1. C40 titanium disilicide, (0001) slab, thickness t = 4.4 Å: HSE03 (remark: doubtful: it includes the strain energy of another functional's geometry) E_surf 2.0 J/m²
2. SrMoF6 [No. 87], (110) slab, thickness t = 4.3 Å: DFT (PBEsol) E_surf 0.3 J/m²
3. Mg2Ga [R32], (10-10) surface, 7.7 Å film: AM05 (remark: doubtful: it includes the strain energy of another functional's geometry) E_surf 0.8 J/m²
4. Ni2AgCuIn8 [P422], (110) surface, 13.9 Å film: HSE06 hybrid DFT (remark: doubtful: it includes the strain energy of another functional's geometry) E_surf 0.6 J/m²